DFT results

NH3 on Rh(211), supercell area of 1.07 nm² by rev-vdW-DF2 (remark: at best metastable in rev-vdW-DF2) -> average binding energy per adsorbate at 8.4 per nm², with negative meaning bound -0.63 eV, average binding energy per adsorbate at 9.4 per nm², with negative meaning bound -0.54 eV
adlayer of chd on Ru/Si-terminated CsCl-type RuSi(110), 0.97 nm² cell, chd: 1,3-cyclohexadiene by r2SCAN+rVV10//rev-vdW-DF2 (remark: not checked against measurements) -> average binding energy per adsorbate at 1.0 per nm², with negative meaning bound -1.67 eV, average binding energy per adsorbate at 2.1 per nm², with negative meaning bound -1.51 eV, average binding energy per adsorbate at 3.1 per nm², with negative meaning bound -0.97 eV
an adlayer of NO on N/Ti-terminated TiN(100), 1.07 nm² cell by RPBE//rev-vdW-DF2 (remark: not checked against measurements; a forced packing, past saturation) -> average binding energy per adsorbate at 17.7 per nm², with negative meaning bound -0.34 eV
CO adsorbed on Al/Co-terminated CoAl(110), supercell area of 0.91 nm² by rev-vdW-DF2 (remark: not checked against measurements; at best metastable in rev-vdW-DF2; a forced packing, past saturation) -> average binding energy per adsorbate at 15.4 per nm², with negative meaning bound -1.00 eV
adlayer of dmbd on Al-terminated RuAl(100), 1.07 nm² cell, dmbd: 2,3-dimethylbutadiene by optB88-vdW//rev-vdW-DF2 (remark: not checked against measurements; a forced packing, past saturation) -> average binding energy per adsorbate at 3.7 per nm², with negative meaning bound -1.11 eV, average binding energy per adsorbate at 4.7 per nm², with negative meaning bound -0.62 eV
an adlayer of CH3 on Si-terminated C49-TiSi2(021) (axes a < c < b), 1.36 nm² cell by rev-vdW-DF2 (remark: not checked against measurements) -> average binding energy per adsorbate at 0.7 per nm², with negative meaning bound -2.70 eV, average binding energy per adsorbate at 3.7 per nm², with negative meaning bound -2.55 eV, average binding energy per adsorbate at 5.2 per nm², with negative meaning bound -2.50 eV, average binding energy per adsorbate at 7.4 per nm², with negative meaning bound -2.41 eV, average binding energy per adsorbate at 8.8 per nm², with negative meaning bound -2.25 eV
adlayer of vtms on Cu(111), 1.41 nm² cell, vtms: vinyltrimethylsilane, SiC5H12 by RPBE//rev-vdW-DF2 (remark: not checked against measurements; at best metastable in rev-vdW-DF2) -> average binding energy per adsorbate at 2.8 per nm², with negative meaning bound 0.97 eV
an adlayer of C6H6 on Al-terminated γ-TiAl(110), 1.37 nm² cell by optB88-vdW//rev-vdW-DF2 (remark: not checked against measurements; at best metastable in rev-vdW-DF2; a forced packing, past saturation) -> average binding energy per adsorbate at 4.4 per nm², with negative meaning bound 1.17 eV